First-principles data

At the Boltzmann equation in r2SCAN, with Bi's mass set to 74.9 level, AcBi (space group Fm-3m, no. 225) (temperature: 300, mass of: Bi, mass: 74.9) (remark: without scattering by electrons; metallic, and in good metals electrons carry most of the heat; the lattice part leaves out scattering by electrons, so may be too high) shows a r2SCAN Boltzmann-transport lattice thermal conductivity κ_lat at room temperature, averaged over x, y and z, with the mass of one element artificially changed of 9.03 W/(m·K), a maximum directional κ_L at room temperature from the r2SCAN phonon Boltzmann transport equation with one element's mass modified of 9.03 W/(m·K), a minimum over directions of the lattice thermal conductivity κ_l at room temperature from r2SCAN Boltzmann transport with mass substitution on one element of 9.03 W/(m·K), a κ_lat (avg., isotopically pure, 300 K, r2SCAN-BTE, mass of one element modified) of 9.03 W/(m·K), a κ_L along a at room temperature (BTE, r2SCAN, one element's mass modified) of 9.03 W/(m·K) and a r2SCAN lattice thermal conductivity κ_lat in the b direction at room temperature from the Boltzmann transport equation with one element's mass altered of 9.03 W/(m·K).

At the Boltzmann equation in r2SCAN+rVV10, with Zn's mass set to 300 level, ZnInGaSe4 (space group I-4) (temperature: 300, mass of: Zn, mass: 300.0) shows a r2SCAN Boltzmann-transport lattice thermal conductivity κ_lat at room temperature, averaged over x, y and z, with the mass of one element artificially changed of 4.45 W/(m·K), a maximum directional κ_L at room temperature from the r2SCAN phonon Boltzmann transport equation with one element's mass modified of 4.56 W/(m·K), a minimum over directions of the lattice thermal conductivity κ_l at room temperature from r2SCAN Boltzmann transport with mass substitution on one element of 4.24 W/(m·K), a κ_L,max/κ_L,min at room temperature (r²SCAN, BTE, mass of one element modified) of 1.08, a κ_lat (avg., isotopically pure, 300 K, r2SCAN-BTE, mass of one element modified) of 4.71 W/(m·K) and a r²SCAN BTE mode-averaged phonon linewidth normalized by frequency at room temperature with mass substitution on one element of 0.97 %.

At the Boltzmann equation in r2SCAN, with Si's mass set to 65.4 level, chalcopyrite ZnSiAs2 (space group I-42d) (temperature: 300, mass of: Si, mass: 65.4) shows a r2SCAN Boltzmann-transport lattice thermal conductivity κ_lat at room temperature, averaged over x, y and z, with the mass of one element artificially changed of 21.92 W/(m·K), a maximum directional κ_L at room temperature from the r2SCAN phonon Boltzmann transport equation with one element's mass modified of 21.96 W/(m·K), a minimum over directions of the lattice thermal conductivity κ_l at room temperature from r2SCAN Boltzmann transport with mass substitution on one element of 21.83 W/(m·K), a κ_L,max/κ_L,min at room temperature (r²SCAN, BTE, mass of one element modified) of 1.01, a κ_lat (avg., isotopically pure, 300 K, r2SCAN-BTE, mass of one element modified) of 22.44 W/(m·K) and a r²SCAN BTE mode-averaged phonon linewidth normalized by frequency at room temperature with mass substitution on one element of 0.55 %.

At the Boltzmann equation in r2SCAN, with La's mass set to 88.9 level, perovskite LaScO3 (temperature: 300, mass of: La, mass: 88.9) shows a r2SCAN Boltzmann-transport lattice thermal conductivity κ_lat at room temperature, averaged over x, y and z, with the mass of one element artificially changed of 5.30 W/(m·K), a maximum directional κ_L at room temperature from the r2SCAN phonon Boltzmann transport equation with one element's mass modified of 5.66 W/(m·K), a minimum over directions of the lattice thermal conductivity κ_l at room temperature from r2SCAN Boltzmann transport with mass substitution on one element of 4.74 W/(m·K), a κ_L,max/κ_L,min at room temperature (r²SCAN, BTE, mass of one element modified) of 1.19, a κ_lat (avg., isotopically pure, 300 K, r2SCAN-BTE, mass of one element modified) of 5.31 W/(m·K) and a r²SCAN BTE mode-averaged phonon linewidth normalized by frequency at room temperature with mass substitution on one element of 2.35 %.

At the Boltzmann equation in r2SCAN, with Ho's mass set to 24.3 level, Ho2MgTiO6 (space group P2_1/c, no. 14) (temperature: 300, mass of: Ho, mass: 24.3) shows a r2SCAN Boltzmann-transport lattice thermal conductivity κ_lat at room temperature, averaged over x, y and z, with the mass of one element artificially changed of 6.86 W/(m·K), a maximum directional κ_L at room temperature from the r2SCAN phonon Boltzmann transport equation with one element's mass modified of 7.03 W/(m·K), a minimum over directions of the lattice thermal conductivity κ_l at room temperature from r2SCAN Boltzmann transport with mass substitution on one element of 6.68 W/(m·K), a κ_L,max/κ_L,min at room temperature (r²SCAN, BTE, mass of one element modified) of 1.05, a κ_lat (avg., isotopically pure, 300 K, r2SCAN-BTE, mass of one element modified) of 6.89 W/(m·K) and a r²SCAN BTE mode-averaged phonon linewidth normalized by frequency at room temperature with mass substitution on one element of 1.97 %.

According to Boltzmann equation in r2SCAN, with Y's mass set to 138.9, orthorhombic Y2TiO5 (space group Pnma) (temperature: 300, mass of: Y, mass: 138.9) has a r2SCAN Boltzmann-transport lattice thermal conductivity κ_lat at room temperature, averaged over x, y and z, with the mass of one element artificially changed of 7.36 W/(m·K), a maximum directional κ_L at room temperature from the r2SCAN phonon Boltzmann transport equation with one element's mass modified of 9.95 W/(m·K), a minimum over directions of the lattice thermal conductivity κ_l at room temperature from r2SCAN Boltzmann transport with mass substitution on one element of 5.74 W/(m·K), a κ_L,max/κ_L,min at room temperature (r²SCAN, BTE, mass of one element modified) of 1.74, a κ_lat (avg., isotopically pure, 300 K, r2SCAN-BTE, mass of one element modified) of 7.38 W/(m·K) and a r²SCAN BTE mode-averaged phonon linewidth normalized by frequency at room temperature with mass substitution on one element of 2.16 %.

At the Boltzmann equation in r2SCAN, with Hg's mass set to 65.4 level, MgHgSe2 (space group I-42d, no. 122) (temperature: 300, grain: 20, mass of: Hg, mass: 65.4) shows a r2SCAN Boltzmann-transport lattice thermal conductivity κ_lat at room temperature, averaged over x, y and z, with the mass of one element artificially changed of 1.38 W/(m·K), a maximum directional κ_L at room temperature from the r2SCAN phonon Boltzmann transport equation with one element's mass modified of 1.49 W/(m·K), a minimum over directions of the lattice thermal conductivity κ_l at room temperature from r2SCAN Boltzmann transport with mass substitution on one element of 1.33 W/(m·K), a κ_L,max/κ_L,min at room temperature (r²SCAN, BTE, mass of one element modified) of 1.12, a κ_lat (avg., isotopically pure, 300 K, r2SCAN-BTE, mass of one element modified) of 1.40 W/(m·K) and a r²SCAN BTE mode-averaged phonon linewidth normalized by frequency at room temperature with mass substitution on one element of 3.59 %.

According to Boltzmann equation in r2SCAN, with Bi's mass set to 45, Bi2MnScO6 (space group C2/c, no. 15) (temperature: 300, mass of: Bi, mass: 45.0) (remark: without scattering by spins) has a r2SCAN Boltzmann-transport lattice thermal conductivity κ_lat at room temperature, averaged over x, y and z, with the mass of one element artificially changed of 3.07 W/(m·K), a maximum directional κ_L at room temperature from the r2SCAN phonon Boltzmann transport equation with one element's mass modified of 3.46 W/(m·K), a minimum over directions of the lattice thermal conductivity κ_l at room temperature from r2SCAN Boltzmann transport with mass substitution on one element of 2.53 W/(m·K), a κ_L,max/κ_L,min at room temperature (r²SCAN, BTE, mass of one element modified) of 1.37, a κ_lat (avg., isotopically pure, 300 K, r2SCAN-BTE, mass of one element modified) of 3.07 W/(m·K) and a κ_L along a at room temperature (BTE, r2SCAN, one element's mass modified) of 3.27 W/(m·K).

According to Boltzmann equation in r2SCAN, with Ge's mass set to 118.7, Cu2CdGeSeS3 (space group Cm, no. 8) (temperature: 300, mass of: Ge, mass: 118.7) has a r2SCAN Boltzmann-transport lattice thermal conductivity κ_lat at room temperature, averaged over x, y and z, with the mass of one element artificially changed of 4.68 W/(m·K), a maximum directional κ_L at room temperature from the r2SCAN phonon Boltzmann transport equation with one element's mass modified of 5.24 W/(m·K), a minimum over directions of the lattice thermal conductivity κ_l at room temperature from r2SCAN Boltzmann transport with mass substitution on one element of 4.04 W/(m·K), a κ_L,max/κ_L,min at room temperature (r²SCAN, BTE, mass of one element modified) of 1.30, a κ_lat (avg., isotopically pure, 300 K, r2SCAN-BTE, mass of one element modified) of 4.72 W/(m·K) and a r²SCAN BTE mode-averaged phonon linewidth normalized by frequency at room temperature with mass substitution on one element of 3.01 %.

At the Boltzmann equation in r2SCAN, with Mg's mass set to 60 level, Mg3Se2S (space group Cc, no. 9) (temperature: 300, mass of: Mg, mass: 60.0) shows a r2SCAN Boltzmann-transport lattice thermal conductivity κ_lat at room temperature, averaged over x, y and z, with the mass of one element artificially changed of 11.08 W/(m·K), a maximum directional κ_L at room temperature from the r2SCAN phonon Boltzmann transport equation with one element's mass modified of 12.01 W/(m·K), a minimum over directions of the lattice thermal conductivity κ_l at room temperature from r2SCAN Boltzmann transport with mass substitution on one element of 10.32 W/(m·K), a κ_L,max/κ_L,min at room temperature (r²SCAN, BTE, mass of one element modified) of 1.16, a κ_lat (avg., isotopically pure, 300 K, r2SCAN-BTE, mass of one element modified) of 11.57 W/(m·K) and a r²SCAN BTE mode-averaged phonon linewidth normalized by frequency at room temperature with mass substitution on one element of 0.93 %.

According to Boltzmann equation in r2SCAN, with Mg's mass set to 65.4, MgZnO2 (space group P3m1, no. 156) (temperature: 300, mass of: Mg, mass: 65.4) has a r2SCAN Boltzmann-transport lattice thermal conductivity κ_lat at room temperature, averaged over x, y and z, with the mass of one element artificially changed of 49.39 W/(m·K), a maximum directional κ_L at room temperature from the r2SCAN phonon Boltzmann transport equation with one element's mass modified of 50.77 W/(m·K), a minimum over directions of the lattice thermal conductivity κ_l at room temperature from r2SCAN Boltzmann transport with mass substitution on one element of 46.64 W/(m·K), a κ_L,max/κ_L,min at room temperature (r²SCAN, BTE, mass of one element modified) of 1.09, a κ_lat (avg., isotopically pure, 300 K, r2SCAN-BTE, mass of one element modified) of 55.90 W/(m·K) and a r²SCAN BTE mode-averaged phonon linewidth normalized by frequency at room temperature with mass substitution on one element of 0.74 %.

At the Boltzmann equation in r2SCAN, with Mg's mass set to 65.4 level, wurtzite-derived MgGeN2 (temperature: 300, mass of: Mg, mass: 65.4) shows a r2SCAN Boltzmann-transport lattice thermal conductivity κ_lat at room temperature, averaged over x, y and z, with the mass of one element artificially changed of 56.01 W/(m·K), a maximum directional κ_L at room temperature from the r2SCAN phonon Boltzmann transport equation with one element's mass modified of 57.71 W/(m·K), a minimum over directions of the lattice thermal conductivity κ_l at room temperature from r2SCAN Boltzmann transport with mass substitution on one element of 54.26 W/(m·K), a κ_L,max/κ_L,min at room temperature (r²SCAN, BTE, mass of one element modified) of 1.06, a κ_lat (avg., isotopically pure, 300 K, r2SCAN-BTE, mass of one element modified) of 62.53 W/(m·K) and a r²SCAN BTE mode-averaged phonon linewidth normalized by frequency at room temperature with mass substitution on one element of 0.50 %.

According to Boltzmann equation in r2SCAN+rVV10, with Sr's mass set to 300, SrW4O12 (space group Im-3m, no. 229) (temperature: 300, grain: 20, mass of: Sr, mass: 300.0) (remark: without scattering by electrons; metallic, and in good metals electrons carry most of the heat; the lattice part leaves out scattering by electrons, so may be too high) has a r2SCAN Boltzmann-transport lattice thermal conductivity κ_lat at room temperature, averaged over x, y and z, with the mass of one element artificially changed of 17.78 W/(m·K), a maximum directional κ_L at room temperature from the r2SCAN phonon Boltzmann transport equation with one element's mass modified of 17.78 W/(m·K), a minimum over directions of the lattice thermal conductivity κ_l at room temperature from r2SCAN Boltzmann transport with mass substitution on one element of 17.78 W/(m·K), a κ_L,max/κ_L,min at room temperature (r²SCAN, BTE, mass of one element modified) of 1.00, a κ_lat (avg., isotopically pure, 300 K, r2SCAN-BTE, mass of one element modified) of 17.86 W/(m·K) and a κ_L along a at room temperature (BTE, r2SCAN, one element's mass modified) of 17.78 W/(m·K).

According to Boltzmann equation in r2SCAN+rVV10, with As's mass set to 31, chalcopyrite BeSiAs2 (temperature: 300, mass of: As, mass: 31.0) has a r2SCAN Boltzmann-transport lattice thermal conductivity κ_lat at room temperature, averaged over x, y and z, with the mass of one element artificially changed of 109.53 W/(m·K), a maximum directional κ_L at room temperature from the r2SCAN phonon Boltzmann transport equation with one element's mass modified of 109.81 W/(m·K), a minimum over directions of the lattice thermal conductivity κ_l at room temperature from r2SCAN Boltzmann transport with mass substitution on one element of 108.97 W/(m·K), a κ_L,max/κ_L,min at room temperature (r²SCAN, BTE, mass of one element modified) of 1.01, a κ_lat (avg., isotopically pure, 300 K, r2SCAN-BTE, mass of one element modified) of 111.22 W/(m·K) and a r²SCAN BTE mode-averaged phonon linewidth normalized by frequency at room temperature with mass substitution on one element of 0.26 %.

According to Boltzmann equation in r2SCAN+D4, with S's mass set to 79, BiS2 (space group C2/m, no. 12) (temperature: 300, mass of: S, mass: 79.0) has a r2SCAN Boltzmann-transport lattice thermal conductivity κ_lat at room temperature, averaged over x, y and z, with the mass of one element artificially changed of 1.28 W/(m·K), a maximum directional κ_L at room temperature from the r2SCAN phonon Boltzmann transport equation with one element's mass modified of 2.00 W/(m·K), a minimum over directions of the lattice thermal conductivity κ_l at room temperature from r2SCAN Boltzmann transport with mass substitution on one element of 0.52 W/(m·K), a κ_L,max/κ_L,min at room temperature (r²SCAN, BTE, mass of one element modified) of 3.86, a κ_lat (avg., isotopically pure, 300 K, r2SCAN-BTE, mass of one element modified) of 1.28 W/(m·K) and a r²SCAN BTE mode-averaged phonon linewidth normalized by frequency at room temperature with mass substitution on one element of 4.00 %.

At the Boltzmann equation in r2SCAN+rVV10, with Hg's mass set to 69.7 level, MgHgS2 (space group P-4m2, no. 115) (temperature: 300, mass of: Hg, mass: 69.7) shows a r2SCAN Boltzmann-transport lattice thermal conductivity κ_lat at room temperature, averaged over x, y and z, with the mass of one element artificially changed of 2.78 W/(m·K), a maximum directional κ_L at room temperature from the r2SCAN phonon Boltzmann transport equation with one element's mass modified of 3.21 W/(m·K), a minimum over directions of the lattice thermal conductivity κ_l at room temperature from r2SCAN Boltzmann transport with mass substitution on one element of 1.91 W/(m·K), a κ_L,max/κ_L,min at room temperature (r²SCAN, BTE, mass of one element modified) of 1.68, a κ_lat (avg., isotopically pure, 300 K, r2SCAN-BTE, mass of one element modified) of 2.81 W/(m·K) and a r²SCAN BTE mode-averaged phonon linewidth normalized by frequency at room temperature with mass substitution on one element of 5.48 %.